Simulation summary

When the band of the antisymmetric Si-O stretch of O bonded to two Si (one mode per cell) at the reacting site before the step O-SiMe3* + HfCl4 → O-HfCl3* + SiMe3Cl (earlier: SiMe3(NMe2) binds at O-H and loses NMe2 as HNMe2) on Q³ α-cristobalite SiO2(101) surface (4.9 SiOH nm⁻²) (cell area 1.6 nm²) is calculated with DFT-PBEsol, the mean length of the stretching bonds is 1.637 Å.
We ran DFT-PBEsol on the band of the symmetric N-H stretch of weakly hydrogen-bonded NH2 bonded to Si (one mode per cell) at the reacting site after the step N-H* + RuCp2 → N-Ru(C5H5)* + CpH on (0001) face of beta-Si3N4 carrying 6.0 NH2 sites and 6.0 NH sites per nm² (cell area 1.5 nm²) (remark: the product may have lower forms) and found that its mean length of the stretching bonds is 1.026 Å.